Calculated properties

| Compound | Space group | Functional | Result |
|---|---|---|---|
| Zn3PoBr4 | #1 | perturbation theory for the dielectric response (r2SCAN) | ε∞ (polaron model input) 4.35 |
| KYSe2 | #166 | perturbation theory for the dielectric response (r2SCAN) | ε∞ (polaron model input) 4.97 |
| Rb2PdSe2 | Immm | perturbation theory for the dielectric response (r2SCAN) | ε∞ (polaron model input) 5.71 |
| BaAg2S2 | #164 | perturbation theory for the dielectric response (r2SCAN) | ε∞ (polaron model input) 6.48 |
| Rb2TeSe4 | C2/m | perturbation theory for the dielectric response (r2SCAN) | ε∞ (polaron model input) 7.13 |
| Cs2Te | Pnma | perturbation theory for the dielectric response (r2SCAN) | ε∞ (polaron model input) 4.10 |
| Sr2MgP2 | #36 | perturbation theory for the dielectric response (r2SCAN) | ε∞ (polaron model input) 6.88 |
| Be2GeSe4 | #82 | perturbation theory for the dielectric response (r2SCAN) | ε∞ (polaron model input) 7.03 |
| Zr2N2Se | P63/mmc | DFT (r2SCAN) | ε∞ (polaron model input) 9.34; zero-frequency permittivity ε(0) used in polaron modelling 22.9 |
| NaInBr2 | #63 | perturbation theory for the dielectric response (r2SCAN) | ε∞ (polaron model input) 5.12 |